Computed values

compound, space group, method, result
trigonal AlSrLiF6, #163, r2SCAN, magnetization M 0.00 μ_B/atom
Lu2ReRu3, P63/mmc, r2SCAN, formation energy from the elements -0.37 eV per atom
(110) monoclinic Si15O8N14 surface, #9, r2SCAN, surface energy σ 2.14 J/m²
ZrSnTe, P4/nmm, r2SCAN+rVV10, magnetization M 0.00 μ_B/atom